{"formula": "4H-carborundum", "case": "Mg(Si)-O(C) complex, in its lowest form at each charge", "xc": "HSE", "remark": "not checked against measurements", "transition level above the valence band top at a hydrostatic volume change of -1.5% (+1/0) [eV]": 0.358, "transition level above the valence band top at a hydrostatic volume change of +1.5% (+1/0) [eV]": 0.360, "transition level above the valence band top at -2% biaxial strain in the (001) plane (+1/0) [eV]": 0.328, "transition level above the valence band top at +2% biaxial strain in the (001) plane (+1/0) [eV]": 0.255, "transition level above the valence band top at -1% strain under uniaxial stress along [100] in the most favourable orientation (+1/0) [eV]": 0.345, "transition level above the valence band top at +1% strain under uniaxial stress along [100] in the most favourable orientation (+1/0) [eV]": 0.342}
{"formula": "beta-gallium sesquioxide", "case": "Hf(Ga)-Oᵢ complex, in its lowest form at each charge", "xc": "HSE", "remark": "the pair may not be bound; the supercell may bias an open shell's anisotropy; not checked against measurements", "transition level above the valence band top at a hydrostatic volume change of -1.5% (+2/+1) [eV]": 0.883, "transition level above the valence band top at a hydrostatic volume change of +1.5% (+2/+1) [eV]": 0.913, "transition level above the valence band top at -2% biaxial strain in the (001) plane (+2/+1) [eV]": 0.818, "transition level above the valence band top at +2% biaxial strain in the (001) plane (+2/+1) [eV]": 0.879, "transition level above the valence band top at -1% strain under uniaxial stress along [100] (+2/+1) [eV]": 0.903, "transition level above the valence band top at +1% strain under uniaxial stress along [100] (+2/+1) [eV]": 0.890}
{"formula": "w-aluminium nitride", "case": "Hf(Al)-Y(Al) complex, in its lowest form at each charge", "xc": "HSE", "remark": "its two charges lie on unlike sites or axes; not checked against measurements", "transition level above the valence band top at a hydrostatic volume change of -1.5% (0/-1) [eV]": 5.137, "transition level above the valence band top at a hydrostatic volume change of +1.5% (0/-1) [eV]": 5.120, "transition level above the valence band top at -2% biaxial strain in the (001) plane (0/-1) [eV]": 5.513, "transition level above the valence band top at +2% biaxial strain in the (001) plane (0/-1) [eV]": 4.774, "transition level above the valence band top at -1% strain under uniaxial stress along [100] in the most favourable orientation (0/-1) [eV]": 5.211, "transition level above the valence band top at +1% strain under uniaxial stress along [100] in the most favourable orientation (0/-1) [eV]": 5.066}
{"formula": "cassiterite (tin(IV) oxide)", "case": "Ni(Sn) center, in its lowest form at each charge", "xc": "HSE", "remark": "the spin is unsure; the supercell may bias an open shell's anisotropy; not checked against measurements", "transition level above the valence band top at a hydrostatic volume change of -1.5% (-1/-2) [eV]": 2.145, "transition level above the valence band top at a hydrostatic volume change of +1.5% (-1/-2) [eV]": 1.921, "transition level above the valence band top at -2% biaxial strain in the (001) plane (-1/-2) [eV]": 2.239, "transition level above the valence band top at +2% biaxial strain in the (001) plane (-1/-2) [eV]": 1.845, "transition level above the valence band top at -1% strain under uniaxial stress along [100] (-1/-2) [eV]": 2.056, "transition level above the valence band top at +1% strain under uniaxial stress along [100] (-1/-2) [eV]": 2.014}